We ran RPBE on a neutral magnesium antisite on the titanium site in rhombohedral Mg₂TiSiO₆ (R3, no. 146) (40-atom host supercell) and found that its total spin moment ms of the cell is 2 Bohr magnetons and its largest atomic spin magnetic moment is 0.273 Bohr magnetons. We ran r2SCAN+D3(BJ) on a substitutional carbon impurity at the nitrogen site in cubic Ge₃N₄ (I4̄3d, no. 220) (3.12% C-doped) and found that its total spin moment ms of the cell is 1 Bohr magnetons and its largest atomic spin magnetic moment is 0.458 Bohr magnetons. We ran GGA-PBEsol on a substitutional lithium impurity at the nickel site in rhombohedral ZnNi₃O₄ (R3̄m, no. 166) (substitution level 1/12) and found that its total spin moment ms of the cell is 1.015 Bohr magnetons and its largest atomic spin magnetic moment is 1.322 Bohr magnetons. When a substitutional silicon impurity at the antimony site (3-fold site) in orthorhombic Sb₂SSeI₂ (Pmn2₁, no. 31) (substitution level 1/8) is calculated with r2SCAN+D3(BJ), the total spin moment ms of the cell is 1 Bohr magnetons and the largest atomic spin magnetic moment is 0.249 Bohr magnetons. When Se substituting for Br in CdI2-type MgBr2 (P-3m1) (under -0.5% of biaxial strain in the (0001) plane, 1 in 18) is calculated with PBE+D3(BJ), the total spin moment ms of the cell is 0.999 Bohr magnetons and the largest atomic spin magnetic moment is 0.452 Bohr magnetons. We ran GGA-PBEsol on a neutral zinc antisite on the phosphorus site in tetragonal LiZnPS₄ (I4̄, no. 82) (35-atom host supercell) and found that its total spin moment ms of the cell is 2.999 Bohr magnetons and its largest atomic spin magnetic moment is 0.325 Bohr magnetons. We ran HSE on S substituting for Br in vacancy-ordered double perovskite K2PtBr6 (Fm-3m) (1 in 24) and found that its total spin moment ms of the cell is 1 Bohr magnetons and its largest atomic spin magnetic moment is 0.505 Bohr magnetons. We ran GGA-PBE on a neutral missing nitrogen atom in wurtzite AlN (48-atom host supercell) and found that its total spin moment ms of the cell is 0.999 Bohr magnetons and its largest atomic spin magnetic moment is 0.090 Bohr magnetons. When a substitutional germanium impurity at the boron site in calcite-type GaBO₃ (R3̄c, no. 167) (substitution level 1/8) is calculated with GGA-PBEsol, the total spin moment ms of the cell is 0.926 Bohr magnetons and the largest atomic spin magnetic moment is 0.115 Bohr magnetons. When a substitutional indium impurity at the silicon site in orthorhombic ZnSiO₃ (Ibam, no. 72) (25% In-doped) is calculated with WC, the total spin moment ms of the cell is 1 Bohr magnetons and the largest atomic spin magnetic moment is 0.151 Bohr magnetons. When a substitutional tungsten impurity at the tantalum site (site 1 of 2) in monoclinic LuScTa₂O₈ (P2, no. 3) (substitution level 1/4) is calculated with GGA-PBE, the total spin moment ms of the cell is 1 Bohr magnetons and the largest atomic spin magnetic moment is 0.826 Bohr magnetons. When a neutral missing gallium atom (site 2 of 3) in monoclinic GaAlN₂ (Cm, no. 8) (24-atom host supercell) is calculated with TPSS (remark: doubtful), the total spin moment ms of the cell is 3 Bohr magnetons. We ran GGA-PBE on a neutral missing phosphorus atom (next to 1 Al, 1 Ga and 2 In) in monoclinic InGaAlP₃ (Cm, no. 8) (36-atom host supercell) (remark: doubtful) and found that its total spin moment ms of the cell is 0.443 Bohr magnetons and its largest atomic spin magnetic moment is 0.075 Bohr magnetons. When a substitutional nitrogen impurity at the oxygen site (site 4 of 5) in orthorhombic AlPb₂NbO₆ (Pmm2, no. 25) (16.7% N-doped) is calculated with GGA-PBE, the total spin moment ms of the cell is 0.960 Bohr magnetons and the largest atomic spin magnetic moment is 0.458 Bohr magnetons. When a neutral C vacancy (4-fold site) in Al6C3N2 (R-3m) (33-atom cell) is calculated with GGA-PBE (remark: doubtful), the total spin moment ms of the cell is 0.367 Bohr magnetons and the largest atomic spin magnetic moment is 0.034 Bohr magnetons. We ran GGA-PBEsol on a substitutional lead impurity at the indium site (next to 4 Sb) in trigonal In₂GaAsSb₂ (P3m1, no. 156) (25% Pb-doped) (remark: doubtful) and found that its total spin moment ms of the cell is 0.172 Bohr magnetons and its largest atomic spin magnetic moment is 0.025 Bohr magnetons.